Computed values

1. B3AlP3Sb (Cm): DFT (LDA) volume 14.8 Å³ per atom
2. half-Heusler TiPtGe, +0.75% uniaxial strain along [110]: mBEEF computed band gap 1.04 eV
3. CrRu (Pm-3m): BEEF-vdW volume 13.4 Å³ per atom
4. Ca2CuSi (Amm2): DFT (PBEsol) (remark: without LO-TO splitting) highest zone-center phonon frequency 343 cm⁻¹
5. B5N2As3 (R3m), at 3 GPa: WC density of states within about 0.2 eV of the Fermi level 0.043 states/eV per atom
6. Sr2Pt2Sn (Immm): DFT (r2SCAN) formation energy -0.93 eV per atom
7. ScZnAlO4 (R3m), -1.2% uniaxial strain along [0001]: PBEsol on HSE06 bands + SOC electron mobility at 300 K (mean over directions) 159.7 cm²/(V s), electron mobility at 300 K (along the stress) 125.6 cm²/(V s), electron mobility at 300 K (across the stress, on average) 176.7 cm²/(V s)
8. SnGeAs2 (I-42d), on the lattice of ZnGeAs2: HISS computed band gap 0.00 eV
9. Ir2RhAl3 (Cmmm), +2% biaxial strain in the (001) plane, other dimensions held: DFT (PBEsol) (remark: without LO-TO splitting) highest zone-center phonon frequency 338 cm⁻¹
10. cupric oxide (P4_2/mmc): PBEsol+DMFT computed band gap 2.40 eV
11. MgBe7S5Se3 (P3m1): r2SCAN0+SOC computed band gap 4.20 eV
12. InGaSb2 (Pmn2_1): DFT (r2SCAN) lowest optical phonon at the zone centre (negative if imaginary) 31.22 cm⁻¹, mean lattice thermal conductivity at 300 K 12.00 W/(m K), mean lattice thermal conductivity at 300 K with a single isotope of each element 12.11 W/(m K) [lab value: Ga0.5In0.5Sb (alloy, F-43m): thermal conductivity 0.053 W/(cm K) (polycrystal, 300 K)]
13. KNa2H2F (Amm2): vdW-DF-cx hole mass (harmonic mean over directions) 1.780 m_e, energy of mixing from K3H2F and Na3H2F in the I4/mmm structure 35.26 meV/atom
14. Cs2CaCdBi2 (P-4m2): DFT (PBEsol) bulk modulus 18 GPa
15. LaCoP (I41md), +1.6% biaxial strain in the (001) plane: hybrid DFT (HSE06) density of states within about 0.2 eV of the Fermi level 0.558 states/eV per atom, energy relative to the unstrained cell 6.037 meV/atom, mean in-plane stress, positive in tension 3.058 GPa
16. PtPdTe4 (P-3m1): PET-OMat-S (machine-learned potential) formation energy -0.39 eV per atom
17. Cu2ZnPbSe4 (I-4), at 4 GPa: DFT (PBEsol) volume 22.1 Å³ per atom
18. CsTiO6Cl (P312), +2.4% biaxial strain in the (0001) plane: PET-OMAD-S (machine-learned potential) volume 15.7 Å³ per atom
19. B2PAs (I-42d), +1.6% biaxial strain in the (100) plane: HLE17 computed band gap 1.75 eV
20. Na2TeBr4I2 (C2/m): v2-sregTM hole mass (harmonic mean over directions) 3.577 m_e
21. AgVGe (P4/nmm): SevenNet-l3i5 (machine-learned potential) bulk modulus 113 GPa
22. 2H-tungsten diselenide, +2.25% biaxial strain in the (0001) plane, other dimensions held: PET-OMat-S+D3(BJ) (machine-learned potential) energy relative to the unstrained cell 13.94 meV/atom, mean in-plane stress, positive in tension 4.745 GPa
23. Ta5Al (Cmmm): DFT (PBEsol) volume 17.3 Å³ per atom
24. In3BN3P (P3m1): DFT (PBEsol) lowest optical phonon at the zone centre (negative if imaginary) 57.69 cm⁻¹
25. Heusler MnNi2Al: DFT (PBEsol) volume 11.6 Å³ per atom
26. AcKSe2 (R-3m), -3% biaxial strain in the (0001) plane: optB88-vdW computed smallest direct gap 2.474 eV
27. NaAlSiO4 (I-4): DFT (PBEsol) static dielectric constant 5.4 [lab value: NaAlSiO4 (nepheline, P63): static permittivity 6.2 (at 50 Hz)]
28. SrCo2Ge2 (I4/mmm): r2SCAN+rVV10 density of states within about 0.2 eV of the Fermi level 0.360 states/eV per atom
29. Ga2Al3As5 (Cm), at 4 GPa: DFT (PBEsol) volume 21.7 Å³ per atom
30. MoRh (R-3m): PET-OMAD-S (machine-learned potential) energy relative to the Pmma structure 167.1 meV/atom
31. In2AlGa3As6 (P1): DFT (r2SCAN) (remark: without LO-TO splitting) highest zone-center phonon frequency 353 cm⁻¹
32. Mn2PtGe (P4/mmm), -1.2% uniaxial strain along [100]: hybrid DFT (HSE06) (remark: without LO-TO splitting) highest zone-center phonon frequency 239 cm⁻¹